Compound & Symmetry & Case & Method & Remark & Result \\
\hline
gas-phase reaction Zn(tBu)Cl → ZnCl + tBu & - & - & r2SCAN-D4//PBE0-D3(BJ) & the same calculation in ωB97M-V missed its lab check & bond dissociation enthalpy at 298 K 232.6 kJ/mol \\
diamond cubic Si & Fd-3m & Sn on Si's site next to interstitial F, charge 0, spin 1/2, about Cs symmetry, nucleus: Si with 4 Si at 2.36 Å, 4.45 Å from the atom with the most spin, mean of 3 alike & r2SCAN on HSE06 geometries & this charge is never the stable one; probably depends on the cell's size & net unpaired spin inside the atomic Voronoi polyhedron 0.005 electrons \\
bare Mo(110) surface & - & C atom (bonded to 3 H and Ga, and to Mo of the surface; one of 3 alike) of intact adsorbed GaMe3, areal coverage of 0.89 per square nanometer & PBEsol ΔSCF on r2SCAN+rVV10 geometries & not checked against measurements; at best metastable, as a reacted form is lower & ΔBE(C 1s) vs. C bonded to 3 H and Ga in GaMe3(g) (adsorbate-free surface work function added) -1.29 eV \\
CaF2 & Fm-3m & H on F's site & HSE06 & a charge may not be stable & lower end of the stable charge-state range -2 e \\
hydroxyl-covered monoclinic ZrO$_{2}$($\bar{1}$11) with a bridging OH density of 4.5 × 10¹⁴ cm⁻² & - & Hf atom (in C7H11HfN; bonded to N and 5 C, and to 2 O of the surface) of the adsorbed product of the step O-H* + O-Hf(C5H5)(NMe2)2* → (O)2Hf(C5H5)(NMe2)* + HNMe2 (earlier: HfCp(NMe2)3 binds at O-H and loses NMe2 as HNMe2), areal coverage of 0.75 per square nanometer & PBEsol ΔSCF on r2SCAN+rVV10 geometries & its lab check passed, but had no case like this; its calibration, in a metal, may not carry over; the product may have lower forms; less sure for a transition metal in a compound & Hf 4f7/2 BE (vs. E$_{vac}$ of the adsorbate-free surface, one-point calibration to experiment) 20.24 eV \\
an isolated pair of neutral Ne and Rh atoms & - & lowest electronic state found, relative to the separate atoms & scalar-relativistic LDA & not checked against measurements & two-body interaction energy at 0.5 Å separation 885.7 eV; two-body interaction energy at 0.6 Å separation 482.6 eV; two-body interaction energy at 0.7 Å separation 279.1 eV; two-body interaction energy at 0.8 Å separation 170.2 eV; two-body interaction energy at 0.9 Å separation 107.0 eV; two-body interaction energy at 1 Å separation 67.78 eV \\
pristine Ru(0001) & - & reaction Ru(tmm)(CO)3 → C7H5O3Ru* + H* (by C-H scission; Ru(tmm)(CO)3 = tricarbonyl(trimethylenemethane)ruthenium) at a full inhibitor layer of N,N-dimethylaniline (bound by PhNMe2 → C8H10N* + ½ H2; 1.9 per nm²), lateral cell area 1.57 nm², under 10 Pa of gas & transition-state theory on r2SCAN+rVV10 & not checked against measurements; the inhibitors move aside, over an unknown barrier; with estimated vibrations & log10(ν / s⁻¹) of the reaction out of the adsorbed state at 250 °C 12.5; log10(k/s⁻¹) from the adsorbed state at 250 °C -2.9 \\
wurtzite AlN with Ca on 8.33% of the cation sites and Zr on 8.33% of the cation sites & - & (0001) film at +3% biaxial strain, one quasi-random Al40Ca4Zr4N48 cell, single domain & PBEsol & not checked against measurements & second-order elastic constant C11 273 GPa; second-order elastic constant C12 108 GPa; second-order elastic constant C13 110 GPa; second-order elastic constant C33 193 GPa; second-order elastic constant C44 106 GPa \\
a free-standing (100) film of 6 cation layers cut from antipolar orthorhombic (Pbca) HfO2 & - & indexed on a 10.0 × 5.2 × 5.0 Å cell, with 1 × (O added as a peroxide) on each face per 26 Å² cell & r2SCAN+rVV10 & not checked against measurements & ECoN in cation layer 1 from the surface (mean of both sides) 6.0; ECoN in cation layer 2 from the surface (mean of both sides) 6.2; ECoN in cation layer 3 from the surface (mean of both sides) 6.9 \\
amorphous Ga-Zn oxide (Ga:Zn = 2:1) & - & H atom (neighbours Zn at 1.71 Å (which has 3 O), Ga at 1.84 Å (3 O); nearest O at 2.47 and 2.51 Å) at an O vacancy holding one H (charge 0; as H on metal; the missing O was bonded to 2 Ga and 2 Zn; nearest metals Ga at 1.9 Å, Zn at 2.1 Å, Ga at 2.1 Å, Zn at 3.2 Å and Ga at 3.2 Å) & r²SCAN & a learned potential made the glass; this form is never the stable one in HSE06 & integrated s spin density within the atom's PAW sphere 0.024 electrons \\
low-density a-InGaZnO$_{4}$ model with ρ = 5.24 g·cm⁻³ & - & In atom (neighbours O at 2.05, 2.06, 2.12, 2.16 and 2.20 Å; nearest metal Zn at 3.10 Å; 5.12 Å from the defect) at an O vacancy (charge +1; the missing O was bonded to 1 Ga and 2 Zn; nearest metals Ga at 1.5 Å, Zn at 1.8 Å, Zn at 2.1 Å, Zn at 3.4 Å and Ga at 3.6 Å) & HSE06 on r2SCAN geometries & not checked against measurements; a learned potential made the glass; this method's Ga and In couplings were 30 to 70% too small in two measured radicals; the isotropic part lacks core polarization; this form is never the stable one in HSE06 & A$_{iso}$(¹¹⁵In) 80.0 MHz; ¹¹⁵In hyperfine interaction along the principal axis of weakest coupling 77.0 MHz; principal ¹¹⁵In hyperfine coupling constant of intermediate magnitude 78.0 MHz; strongest principal hyperfine coupling to the indium-115 nucleus 85.0 MHz \\
gas-phase dissociative ionization e⁻ + BCl3(NCMe) → BCl2(NCMe)⁺ + Cl + 2 e⁻ & - & NCMe: acetonitrile & r2SCAN-D4//ωB97X-D3(BJ) & not checked against measurements & minimum energy thermochemically required for the reaction at 0 K 9.96 eV \\
(100)-oriented HfF$_{4}$ surface & - & reaction Hf* + F* + iPrOH(g) → Hf(OiPr)* + HF(g) at a top Hf atom (originally bonded to 6 F), 1.52 nm² supercell & RPBE//r2SCAN+rVV10 & not checked against measurements & reaction energy for uptake of the ligand 0.22 eV \\
gaseous Htriaz & - & name: 1,3-diisopropyltriazene & ωB97M-V//ωB97X-D3(BJ) & more diffuse functions might bind the anion more; the ion is at best metastable & proportion of N 2p character in the extra electron's orbital in the optimised anion structure 85 %; proportion of C 2p character in the extra electron's orbital in the optimised anion structure 4 %; proportion of the added electron's orbital lying outside the occupied shells of the free atoms at the optimized anion geometry 5 %; rms radius of the anion orbital holding the extra electron after geometry relaxation 1.8 Å \\
amorphous SiO$_{2}$ with 4.1 OH/nm² & - & band of the O-H stretch of hydrogen-bonded OH bonded to Si (the 3rd highest in wavenumber of 3 such; one mode per cell) at the reacting site after the step O-H* + SiMe3(NMe2) → O-SiMe2(NMe2)* + CH4, 1.5 nm² surface cell & PBEsol & such values missed their lab check in r2SCAN+rVV10; one small patch, and a learned potential made the glass; the product may have lower forms & harmonic frequency ω 1577 cm^-1 \\
reaction Co(acac)3(g) + 2 SiH2I2(g) → CoSi2(s) + 2 CH3CCH(g) + 3 CH2CO(g) + 3 CO(g) + 7/2 H2(g) + 4 HI(g) & - & acac: acetylacetonate & RPBE//rev-vdW-DF2 & this method missed its lab check, putting depositions too far uphill & reaction energy (electronic) 12.00 eV; ΔG$_{rxn}$ (200 °C, each gas at 1 bar) 1.37 eV; ΔG$_{rxn}$ (300 °C, each gas at 1 bar) -0.50 eV; ΔG$_{rxn}$ (400 °C, each gas at 1 bar) -2.37 eV \\
one Ru atom on a substrate-free 1T-PtS$_{2}$ single layer with an isolated S vacancy in the upper atomic plane of S & - & landing site when arriving from above & r2SCAN+rVV10 & - & q$_{Bader}$(Ru) 0.52 e; Hirshfeld moment on Ru 1.99 μB; net magnetic moment (spin) 2 μB; shortest Ru-Pt distance 2.50 Å \\
splitting of CHNC* into co-products CH* and CN* on the (111) face of nickel & - & - & RPBE//rev-vdW-DF2 & - & E$_{TS}$ − E$_{IS}$, with the adsorbed reactant as initial state 0.38 eV \\
reaction MoI* → Mo* + I* on Mo/N-terminated β-Mo2N(001) & - & - & r2SCAN+rVV10//rev-vdW-DF2 & the same calculation in rev-vdW-DF2 missed its lab check & E$_{TS}$ − E$_{IS}$, with the adsorbed reactant as initial state 0.17 eV \\
MoOI$_{4}$(ads) → MoOI$_{3}$(ads) + I(ads) on Si-terminated Mo$_{3}$Si(110) & - & - & rev-vdW-DF2 & - & length of the breaking Mo-I bond in the transition state 3.49 Å; abs(ν$_{imag}$) at the TS, rigid slab 45 cm^-1; Q$_{ads}$^TS (Bader, net) -1.77 e; E$_{ZPE}$(TS) − E$_{ZPE}$(IS) 0.00 eV \\
HCHO* → HCO* + H* on Ir(111) precovered with 13.6 F/nm² & - & supercell area of 1.03 nm² & r2SCAN+rVV10//rev-vdW-DF2 & the same calculation in rev-vdW-DF2 missed its lab check on clean surfaces' barriers; the clean surface's value is doubtful & E$_{TS}$(covered) − E$_{TS}$(clean), both relative to the gas phase -0.37 eV \\
substitutional F on the O site in amorphous In-Ga-O (In:Ga = 3:1) & - & O site, first coordination shell in the undefected structure: 3 In at 2.14, 2.19, 2.28 Å & HISS & a learned potential made the glass; not checked against measurements; one site in one model & (+/−) charge transition level below the CBM -1.54 eV \\
a-Si$_{3}$N$_{4}$ with an areal density of 4.3 per nm² for NH$_{2}$ and 4.3 per nm² for NH & - & reaction N-H* + MoCl5 → N-MoCl4* + HCl at a full inhibitor layer of trichloro(propyl)silane (bound by Si(nPr)Cl3 + H* → SiC3H7Cl2* + HCl; 2.6 per nm²), surface cell area 1.16 nm² & r2SCAN+rVV10 & not checked against measurements; its edge-sharing tetrahedra may be unusually reactive; one patch of a glass that a learned potential made; the slab has a lower form & ΔE$_{r}$ for forming the adsorbed products from the non-interacting reactants 1.07 eV; reaction energy to the fully separated products, referenced to the separated reactants 0.64 eV \\
hydroxylated α-Al$_{2}$O$_{3}$(0001) (15.3 bridging OH/nm²) & - & Cl atom (in HCl, which has no bond to the surface; bonded to H; accepting an H bond from O, donating an H bond to O) of reacted PCl3 (split into Cl2P (on O) and HCl (with H from the slab, with no bond to the surface)), areal coverage of 0.73 per square nanometer & HSE06 ΔSCF on r2SCAN+rVV10 geometries & not checked against measurements; other products may be lower & ΔBE(Cl 2p3/2) vs. Cl bonded to P in PCl$_{3}$(g) -3.47 eV \\
orthorhombic Pca2_1 HfO$_{2}$ with Al and Gd on 3.12% and 3.12% of the cation sites and compensating V_O on 1.56% of the O sites & - & no applied stress, Hf$_{30}$AlGdO$_{63}$ quasirandom supercell (one configuration), homogeneous reversal via polar-spacer layer interchange & r2SCAN+rVV10 & this method missed its lab check; another path to the same state is lower; real films switch at far lower fields & forward intrinsic coercive field (maximum-slope estimate from the switching path) 15.5 MV/cm; homogeneous-switching coercive field from the path's steepest slope, backward 12.1 MV/cm \\
[In(HO$_{2}$)(H$_{2}$O)$_{5}$]2+ = [In(HO$_{2}$)(OH)(H$_{2}$O)$_{4}$]+ + H+ (aqueous) & - & ligand, in any protonation state: peroxide & DLPNO-CCSD(T)/CBS//B3LYP-D4 plus ωB97M-V/SMD solvation with no outer waters and a literature proton hydration energy & the same calculation in ωB97M-V/SMD missed its lab check; the method's mean absolute error on like measurements is 4.4 log units & acid ionization constant (pK_a) at 25 °C 1.0 \\
B on Si's site with added H near the interface of SiO2 on Si(001) & - & 3.7 Å into the Si from interface 1 & TASK & one site in one model; shallow levels aren't counted & most stable charge state over the full Si bandgap 0.00 e \\
Si-terminated TaSi$_{2}$(10$\bar{1}$2) with one Ta atom 4.2 Å below the surface replaced by Ga & - & - & BEEF-vdW on rescaled rev-vdW-DF2 geometries & the same calculation in rev-vdW-DF2 missed its lab check on pure metals & substitution energy E$_{sub}$ with GaH$_{3}$ gas minus 3/2 H$_{2}$ as the Ga reservoir and solid Ta as the Ta reservoir 2.68 eV \\
splitting of Pt(CH$_{3}$)$_{2}$* into co-products Pt(CH$_{3}$)* and CH$_{3}$* on the (111) face of platinum & - & - & rev-vdW-DF2 & this method missed its lab check; no saddle, as the path falls straight to the products & energy of the highest point on the proposed path relative to the adsorbed reactant 0.41 eV \\
perovskite-type BaZrO$_{3}$ & - & monodomain P$\bar{1}$ phase under (111) epitaxial strain of 0%, referred to pseudocubic axes a ≤ b ≤ c, fixed-strain response at 0 K & PBEsol & not checked against measurements; its symmetry isn't settled & orientationally averaged static dielectric constant 55.7; static dielectric constant perpendicular to the film 53.8; static dielectric constant along a 57.0; total (electronic + ionic) dielectric constant along b 57.4; total (ionic + electronic) dielectric constant in the c direction 52.7 \\
unsupported defect-free monolayer hexagonal BN carrying a single selenium atom & - & - & HSE06-D3(BJ) on r2SCAN+rVV10 geometries & r2SCAN+rVV10 missed the one such barrier measured; bonds of the sheet break open; partly strain, at r2SCAN+rVV10's lattice constant & ΔE from the free atom to the saddle point for through-sheet diffusion 7.62 eV \\